r2SCAN+rVV10 run on cesium silver antimony chloride double perovskite (space group Fm3̄m) finished: shear modulus = 12.5 GPa, Young's modulus = 33.1 GPa, negative ratio of transverse to axial strain = 0.33, crystallographic density Dx = 3.93 g/cm^3, inverse volume compressibility = 32.3 GPa, universal elastic anisotropy index = 0.33
r2SCAN run on monoclinic Au₃AgBa₄ (space group Pm) finished: shear modulus = 12.7 GPa, Young's modulus = 33.5 GPa, negative ratio of transverse to axial strain = 0.32, crystallographic density Dx = 7.60 g/cm^3, inverse volume compressibility = 30.7 GPa, universal elastic anisotropy index = 0.54